First-principles data

CHC(O)CHCC(C)CC* on Ru(10-11) | rev-vdW-DF2 | smallest bond length between C of the adsorbate and Ru of the surface 1.98 Å | smallest bond length between O of the adsorbate and Ru of the surface 2.10 Å | longest carbon-carbon bond length in the adsorbate 1.46 Å | C–O bond length in the adsorbate 1.37 Å
InGaZnO4 in a low-density amorphous state at 4.75 g/cm³, Zn atom (bonded to 4 O; 3.87 Å from the defect) at an O vacancy holding one H (charge -1; as H on metal; the missing O was bonded to 2 In and 1 Ga; nearest metals Ga at 1.8 Å, In at 2.2 Å, Zn at 2.7 Å, Ga at 3.0 Å and In at 3.2 Å) | r2SCAN (remark: not checked against measurements; a learned potential made the glass; it may ionize in a larger cell; metals trap two of the electrons, and in HSE06 such forms are almost never as stable as charge +1; without the cell's charged background, about 0.2 eV higher per unit of positive charge; with the core hole its sign may differ) | initial-state Zn 1s core-level binding energy shift relative to the Zn average in the defect-free film -0.36 eV | initial-state chemical shift of the Zn 1s XPS binding energy from the same atom's defect-free value -0.66 eV
N-decorated O vacancy near the interface of amorphous HfO2 on amorphous In3GaZn2O8, 0.5 Å into the amorphous In3GaZn2O8 from interface 2 | HSE06 (remark: one site in one model; this method missed its lab check) | isotropic 14N hyperfine splitting constant of the atom bearing the most spin density, in the +3 charge state 17.4 MHz
Ir (space group Fm-3m), As on Ir's site at the intrinsic stacking fault on (111) | r2SCAN | Bader charge of As at the site nearest the fault plane 0.36 e | nearest-neighbour distance of As at the site closest to the fault plane 2.694 Å | QTAIM charge of As at a site remote from the fault 0.35 e | nearest-neighbor distance of As far from the fault 2.726 Å | relaxation volume far from the fault 1.3 Å3
ZrO2:Ge (Pca2₁, Ge on 6.25% of cation sites), (111) film at 0% biaxial strain, one quasi-random Zr30Ge2O64 cell, lowest unconstrained path found for polarization reversal in 32 formula units | r²SCAN+rVV10 (remark: not checked against measurements; the path passes a structure below both polar states) | ferroelectric switching barrier 6.2 meV per formula unit
CdI2-type cobalt bromide | r²SCAN+rVV10//rev-vdW-DF2 (remark: not checked against measurements; open d shells are described poorly without a U) | formation energy per atom (from solid Co and Br₂ gas) -0.86 eV per atom
amorphous In-Ga-Zn-O (In:Ga:Zn = 1:3:2), In atom (bonded to 5 O at 2.08 to 2.20 Å), defect-free, quenched sample 5 | r2SCAN (remark: such values missed their lab check, which had only other elements; a learned potential made the glass) | indium-115 quadrupolar coupling C_Q -124 MHz | electric field gradient asymmetry parameter 0.62
diamond cubic Si (space group Fd-3m), Zr on Si's site | r2SCAN (remark: may be far off, from a poor partition) | Bader charge on Zr for defect charge state q = +2 1.47 e | Bader charge on Zr for defect charge state q = +1 1.41 e | Bader charge on Zr for defect charge state q = 0 1.37 e
MoS2 (molybdenum disulphide) (space group P6_3/mmc), cleavage fracture on (0001) planes, 2H polytype, cut between atomic planes 3.10 Å apart, with S outermost on both sides | rev-vdW-DF2 on rescaled r²SCAN+rVV10 geometries (remark: not checked against measurements) | ideal work of separation to form two surfaces relaxed with (1×1) periodicity 0.380 J m-2 | rigid W_sep (both faces together, unrelaxed) 0.380 J m-2 | peak traction for rigid separation, estimated at the r2SCAN+rVV10 peak opening 1.88 GPa
W(110) with 3.5 Br per nm² on its terrace, etch step *WBr2 + *Br → WBr3(g) (the W is an adatom, and takes Br from the terrace), 1.13 nm² cell | RPBE//r²SCAN+rVV10 (remark: not checked against measurements; the open-shell product is less sure) | max_(i<j) (Ej − Ei) along the reaction path, including desorption 4.76 eV
Al (aluminum) (space group Fm-3m), (331) surface, unreconstructed, vicinal to (111) | r²SCAN+rVV10 on rescaled PBEsol geometries (remark: not checked against measurements) | surface energy σ 1.25 J m-2; vs experiment: Al (Fm-3m): mean surface energy 1.14 J/m² (at 23-32% of melting temperature, possibly oxidized surface, void annealing)
a-Al2O3 with a surface OH coverage of 7.2 per nm², Mo(CO)6 adsorbed on a full inhibitor layer of 1,2,4-triazole (bound by triazole + OH* → C2H2N3* + H2O; 2.7 per nm²), less one molecule per cell,, 1.11 nm² cell | transition-state theory on rev-vdW-DF2//r²SCAN+rVV10 (remark: not checked against measurements; one patch of a glass that a learned potential made; the slab has a lower form; with estimated vibrations) | Arrhenius activation energy for molecular desorption (250 °C) 0.36 eV | log10 of the rate coefficient for molecular desorption in s⁻¹ at 150 °C 12.1 | log10 of the rate coefficient for molecular desorption in s⁻¹ at 250 °C 13.0
homogeneous gas-phase protolytic reaction between SiH2Cl2 and HI producing SiH2ClI and HCl | CCSD(T)//ωB97X-D3(BJ) | ΔH_rxn at 298 K 15.7 kJ mol⁻¹
monoclinic (P21/c) ZrO2 with Al on 6.25% of the cation sites and compensating vacancies on 1.56% of the O sites, clamped to the polar phase's (001) plane at 0% biaxial strain, in its own lowest orientation, one quasi-random Zr30Al2O63 cell | HSE06 on r²SCAN+rVV10 geometries (remark: not checked against measurements) | calculated bandgap (counting any defect levels) 5.19 eV
antipolar o-Hf0.5Zr0.5O2 (Pbca) with 12.5% Nd cation substitution compensated by 3.12% vacancies on the O sublattice, stress-free, one quasi-random Hf14Zr14Nd4O62 cell | r²SCAN+rVV10 | cell volume per cation 34.59 Å3
MoO2Cl2/cubic TaN(100) adsorption system (bare surface, distorted), coverage 0.65 per nm², intact | r²SCAN+rVV10 (remark: the thin slab distorts; the surface is metastable, as it has a lower form) | Bader charge on the adsorbate (net, positive for electron loss) -1.94 e | change in surface work function due to the adsorbate 0.72 eV
amorphous ternary oxide containing indium and gallium in a mole ratio of 1 to 2, In atom (bonded to 6 O at 2.13 to 2.31 Å), defect-free, quenched sample 1 | HSE06 on r²SCAN geometries (remark: such values missed their lab check, which had only other elements; a learned potential made the glass; the sign means little, as η is near 1) | indium-115 quadrupolar coupling C_Q 163 MHz
clean (100)-oriented MgO surface, F atom (bonded to C, and to Mg of the surface; one of 2 alike) of intact adsorbed CF2, coverage 0.71 per nm² | r²SCAN ΔSCF on r²SCAN+rVV10 geometries (remark: not checked against measurements; at best metastable, as a reacted form is lower) | F 1s binding energy shift relative to F bonded to C in gas-phase CF2 -4.92 eV | initial-state term of ΔEB(F 1s) relative to F attached to C in CF2 gas -2.90 eV | final-state contribution to the F 1s core-level shift relative to F bonded to C in gas-phase CF2 -2.02 eV
polar orthorhombic (Pca21) HfO2 with Cd on 6.25% of the cation sites and compensating vacancies on 3.12% of the O sites, stress-free, one quasi-random Hf30Cd2O62 cell, uniform polarization reversal through the tetragonal structure | r²SCAN+rVV10 (remark: this method missed its lab check; the tetragonal structure is distorted; real films switch at far lower fields) | intrinsic switching field from the maximum slope of the energy path, forward 17.2 MV/cm | intrinsic switching field from the maximum slope of the energy path, backward 12.0 MV/cm
the gas-phase ion-pair formation e⁻ + RhOF → RhF⁺ + O⁻ + e⁻ | B2GP-PLYP-D3(BJ)//ωB97X-D3(BJ) (remark: not checked against measurements) | thermochemical onset at 0 K 12.12 eV
the aqueous cleavage of the Si-N bond of Si(NHSiH3)3-NH2 (a cluster model of silicon nitride) by OH⁻, 3 further explicit waters, etchant at 1 mol/L, associative path | ωB97M-V/SMD//B3LYP-D4 (remark: this method missed its lab check; in ωB97M-V/SMD it lies below a neighboring minimum, so is no barrier from that side) | Gibbs free energy of TS3 (Si-N bond cleavage and H transfer) relative to the separated reactants at 25 °C 12.9 kJ mol⁻¹
SiHF3_ads → SiF3_ads + H_ads on silicon-terminated CoSi2(111) | harmonic transition-state theory on r²SCAN+rVV10//rev-vdW-DF2 (remark: the same calculation in rev-vdW-DF2 missed its lab check on barriers; DFT didn't follow the whole path) | log10 of the forward rate coefficient in s⁻¹ at 200 °C 8.2 | log10 of the forward rate coefficient in s⁻¹ at 300 °C 8.8 | log10 of the forward rate coefficient in s⁻¹ at 400 °C 9.3 | log₁₀(k_−1/s⁻¹), reverse step, per site with θ = 1 for each reacting adsorbate, T = 300 °C -1.3 | log10 of the reaction probability per incident gas molecule at 300 °C -4.6
amorphous In-Zn oxide (In:Zn = 5:1), O atom (bonded to 3 In; 3.62 Å from the defect) at interstitial H (charge -1; as a hydroxyl; nearest metals Zn at 2.4 Å, Zn at 2.5 Å, In at 2.7 Å, In at 2.7 Å and In at 3.5 Å) | r2SCAN (remark: not checked against measurements; a learned potential made the glass; it may ionize in a larger cell; metals trap two of the electrons, and in HSE06 such forms are almost never as stable as charge +1; includes a lasting rearrangement of the glass; without the cell's charged background, about 0.2 eV higher per unit of positive charge; with the core hole its sign may differ) | initial-state O 1s core-level binding energy shift relative to the O average in the defect-free film -0.51 eV | initial-state chemical shift of the O 1s XPS binding energy from the same atom's defect-free value -0.21 eV
GaAs (gallium arsenide) (space group F-43m), ordered alloy with boron at a site fraction x = 1/8 on the gallium sublattice, neutral Ga7BAs8 cell of symmetry F-43m, in shear on (111) along [11-2], other stresses relaxed | RPBE | τ_true(γ = 21%) 4.94 GPa | τ_true(γ = 24.5%) 5.19 GPa | τ_true(γ = 28%) 5.32 GPa | τ_true(γ = 31.5%) 5.29 GPa | τ_true(γ = 35%) 3.93 GPa